PBE+D3(BJ) run on hexagonal Zr2Br3Cl3 (P-62m) finished: energy of formation = -1.76 eV/atom
PET-OMat-S (machine-learned potential) run on orthorhombic MnNiAs (Pmm2) finished: energy of formation = -0.20 eV/atom